Calculated properties

trigonal HfZrSe2Te2 (P-3m1) by SCAN+rVV10 -> formation enthalpy -1.20 eV atom⁻¹
rhombohedral Cd2Mg5Se7 (R3m) by LDA -> formation enthalpy -0.99 eV atom⁻¹
tetragonal Pd2AgCu3 (P4/mmm) by PET-OMAD-S (machine-learned potential) -> formation enthalpy -0.05 eV atom⁻¹
Ti4W (R-3m) by optB88-vdW -> formation enthalpy 0.01 eV atom⁻¹
hexagonal BaZnOS (P63mc) by SCAN+rVV10 -> formation enthalpy -2.04 eV atom⁻¹
Hf3Se3S2Te (P1) by rVV10 -> formation enthalpy -1.32 eV atom⁻¹
tetragonal Ir4CuAl3 (P4/mmm) by optB86b-vdW -> formation enthalpy -0.68 eV atom⁻¹
tetragonal Ag2InGaS4 (I-4) by optB88-vdW (remark: doubtful: it includes the strain energy of another functional's geometry) -> formation enthalpy -0.57 eV atom⁻¹
monoclinic Ba4Au2AsP (P2/m) by PBEsol+D3 (remark: doubtful: it includes the strain energy of another functional's geometry) -> formation enthalpy -0.76 eV atom⁻¹
tetragonal TaAu3 (I4/mmm) by r²SCAN -> formation enthalpy 0.03 eV atom⁻¹
tetragonal Ag4CuGaAs (P4/mmm) by r²SCAN -> formation enthalpy 0.12 eV atom⁻¹
tetragonal K2CdSiSe4 (I-42m) by rSCAN (remark: doubtful: it includes the strain energy of another functional's geometry) -> formation enthalpy -0.87 eV atom⁻¹
orthorhombic TaNb3AsBi3 (Pmm2) by LAK (remark: doubtful: it includes the strain energy of another functional's geometry) -> formation enthalpy 0.28 eV atom⁻¹
CdRh2 (Fd-3m) by PET-OMat-S (machine-learned potential) -> formation enthalpy 0.06 eV atom⁻¹
orthorhombic Co9Al2Ga (Immm) by SOGGA -> formation enthalpy -0.19 eV atom⁻¹
Hf2V3NbN6 (P-6m2) by LDA (remark: doubtful: it includes the strain energy of another functional's geometry) -> formation enthalpy -1.58 eV atom⁻¹